When K$_2$SeCl$_2$F$_4$ [I4/mmm] is calculated with r2SCAN shifted to the HSE06 gap, the n$_∞$ is 1.81, the ε$_{inf}$ is 3.28, the index of refraction at 589 nm is 1.90, the long-wavelength Δn is 0.432, the birefringence value (Δn) at λ = 589 nm is 0.581 and the photon energy hν at the 1 per micron onset of direct absorption is 3.74 eV. We ran r2SCAN+U shifted to the HSE06 gap on TlBi$_2$MnO$_6$ [P1] and found that its n$_∞$ is 2.41, its ε$_{inf}$ is 5.81, its index of refraction at 589 nm is 2.59, its long-wavelength Δn is 0.114, its birefringence value (Δn) at λ = 589 nm is 0.055 and its photon energy hν at the 1 per micron onset of direct absorption is 2.41 eV. When Rb2CaMnF6 [Fm-3m] is calculated with r2SCAN+U shifted to the HSE06 gap, the n$_∞$ is 1.47, the ε$_{inf}$ is 2.16, the index of refraction at 589 nm is 1.48, the Abbe number V$_d$ is 91, the photon energy hν at the 1 per micron onset of direct absorption is 7.85 eV and the calculated E$_{onset}$ − E$_g$ is 2.61 eV. When C$_{12}$H$_{15}$CuN$_3$O$_5$ [P$\bar{1}$] is calculated with r2SCAN+rVV10 shifted to the HSE06 gap, the n$_∞$ is 1.58, the ε$_{inf}$ is 2.49, the index of refraction at 589 nm is 1.60, the long-wavelength Δn is 0.183, the birefringence value (Δn) at λ = 589 nm is 0.191 and the Abbe number V$_d$ is 45. We ran r2SCAN shifted to the HSE06 gap + spin-orbit coupling on BiSnO2F [P21/m] and found that its n$_∞$ is 2.29, its ε$_{inf}$ is 5.23, its index of refraction at 589 nm is 2.45, its long-wavelength Δn is 0.062, its birefringence value (Δn) at λ = 589 nm is 0.150 and its photon energy hν at the 1 per micron onset of direct absorption is 2.71 eV. We ran r2SCAN+rVV10 shifted to the HSE06 gap on C$_9$H$_{14}$Cl$_2$OTi [P2$_1$] and found that its n$_∞$ is 1.77, its ε$_{inf}$ is 3.13, its index of refraction at 589 nm is 1.81, its long-wavelength Δn is 0.036, its birefringence value (Δn) at λ = 589 nm is 0.041 and its Abbe number V$_d$ is 27. We ran r2SCAN shifted to the HSE06 gap on Na$_2$CdZrS$_4$ [P2/m] and found that its n$_∞$ is 2.48, its ε$_{inf}$ is 6.15, its index of refraction at 589 nm is 2.72, its long-wavelength Δn is 0.238, its birefringence value (Δn) at λ = 589 nm is 0.374 and its photon energy hν at the 1 per micron onset of direct absorption is 1.90 eV. When ZnMnF4 [P21/c] is calculated with r2SCAN+U shifted to the HSE06 gap, the n$_∞$ is 1.51, the ε$_{inf}$ is 2.27, the index of refraction at 589 nm is 1.52, the long-wavelength Δn is 0.023, the birefringence value (Δn) at λ = 589 nm is 0.024 and the Abbe number V$_d$ is 71.